Computed values

formula; space group; functional; remark; SiS₂–SiO₂ mixing energy (I4̄2d endmembers as reference) [meV/atom]
monoclinic Si₂S₃O; C2; rVV10; doubtful: it includes the strain energy of another functional's geometry; 68.05